TaRh$_{5}$Ga$_{4}$(110) surface (space group P4/mmm, no. 123), 8.3 Å film | r²SCAN+SOC | work function φ: 4.76 eV
CaPb$_{2}$Te$_{3}$ (space group P-3m1, no. 164) | GGA-PBEsol | formation enthalpy: -0.78 eV atom⁻¹
TiNbCN (space group I41md), (110) surface, 9.2 Å film | HSE06 | work function φ: 3.43 eV
HfZr$_{7}$N$_{8}$ (space group P-6m2, no. 187) | HSE06 | near-Fermi-level density of states (DOS, window half-width ≈ 0.4 eV): 0.204 states/eV per atom | Hill shear modulus: 165.3 GPa | VRH-averaged elastic modulus E: 412.1 GPa | C$_{11}$: 530.5 GPa | C$_{12}$: 151.9 GPa | C$_{13}$: 122.6 GPa
face-centered cubic Pt | TM | near-Fermi-level density of states (DOS, window half-width ≈ 0.4 eV): 1.525 states/eV per atom
AlVO$_{4}$ (space group Cmcm, no. 63) | GGA-PBEsol | average ε$_{∞}$: 4.142 | zero-frequency electronic refractive index (directional average): 2.035
Ti4C3S (space group P63/mmc), N substituting for C (site 2 of 2), 5.56% N | r²SCAN+D3(BJ) | near-Fermi-level density of states (DOS, window half-width ≈ 0.4 eV): 0.302 states/eV per atom
ZnTiO3 (space group Cmc21), (010) surface, 20.5 Å film | HSE06 | IP: 7.08 eV
V$_{3}$Mo$_{2}$Rh(110) surface (space group P4/mmm, no. 123), 8.6 Å film | SG4 (remark: doubtful: it includes the strain energy of another functional's geometry) | specific surface energy: 2.88 J/m²
sodalite-type Ca$_{4}$Al$_{6}$O$_{13}$, C replacing Al, 1 in 12 | rev-vdW-DF2 (remark: doubtful: it includes the strain energy of another functional's geometry) | substitutional energy: 7.47 eV
Co$_{4}$Ag$_{4}$CuRu$_{3}$ (space group Cm, no. 8) | r²SCAN | magnetization M: 1.02 μB per atom
ZrNb$_{3}$C$_{2}$N$_{2}$ (space group P4/mmm, no. 123), Hf replacing Zr, 1 in 4 | GGA-PBEsol | substitutional energy: -0.12 eV
TiNi$_{2}$ZnAl$_{4}$ (space group I4/mmm, no. 139), Nb replacing Ti, 1 in 4 | r²SCAN+SOC | near-Fermi-level density of states (DOS, window half-width ≈ 0.4 eV): 0.370 states/eV per atom
La$_{5}$Ir$_{2}$ (space group C2/c, no. 15) | GGA-PBEsol | near-Fermi-level density of states (DOS, window half-width ≈ 0.4 eV): 1.083 states/eV per atom
ScInS$_{2}$(11-20) surface (space group R-3m, no. 166), 5.5 Å film | PET-OMAD-S (machine-learned potential) | specific surface energy: 0.79 J/m²
TiWRu$_{3}$Co$_{3}$ (space group P-4m2, no. 115) | HSE06 | near-Fermi-level density of states (DOS, window half-width ≈ 0.4 eV): 0.651 states/eV per atom